First-principles data

Compound, Space group, System, Theory, Average volume per atom [Å3/atom]
Li2ClI, No. 122, -1.5% biaxial strain in the (001) plane, DFT (LDA), 24.4